{"compound": "monoclinic Ge1 Ir4 Si3", "space_group": "#6", "method": "PET-OMat-S (machine-learned potential)", "V/N [A^3/atom]": 14.9}
{"compound": "orthorhombic N6 Nb2 Ti3 V1", "space_group": "#38", "method": "PBEsol", "computed bandgap [eV]": 0.00}